Nb2Zn3Ga3 (Fmmm) was studied in r2SCAN, where its atomic volume equals 15.1 Å3/atom.
Sc2CuSb (#139) was studied in r2SCAN, where its crystallographic density D_x equals 5.88 g/cm3, its decomposition energy (negative if stable) equals 209 meV/atom, its E_coh per atom equals 4.14 eV atom⁻¹ and its total DOS at the Fermi energy equals 0.73 per eV per atom.
LiC5 (#65) was studied in r2SCAN, where its net magnetic moment μ equals 0.00 Bohr magnetons per atom.
Within HSE06 with spin-orbit coupling where it matters, over all directions, MgCdZn2Te4 (#8) (carriers: both) is found to have a conduction-band effective mass of 0.14 m_e.